Simulation summary

compound; symmetry; case; method; remark; result
ThSi (thorium monosilicide); P63/mmc; under uniaxial strain of -3% in the [0001] direction; r²SCAN; -; "average vF 3.203 10⁵ m/s; uniaxial stress (+ tensile, − compressive) -5.709 GPa"
Ba2ZrTiO6; Pmm2; -; PBE; doubtful; lattice parameter c 4.218 Å